| Crystal | Space group | System | Functional | Result |
|---|---|---|---|---|
| Al2LaO6Y | #121 | +2.4% biaxial strain in (001), no Poisson relaxation | DFT (PBE) | calculated minimum direct band gap 3.718 eV |
| TlSrHg2 | Fm-3m | on the lattice of NaSrHg2 | DFT (r2SCAN) | DOS within ~0.2 eV of E_F 0.535 states/eV per atom; average Fermi velocity 8.613 10⁵ m/s |